Simulation summary

compound  symmetry  method  frequency of the lowest Γ-point optical mode (negative values denote imaginary frequencies) [1/cm]
tetragonal AuAlS2  I-42d  r²SCAN  -50.47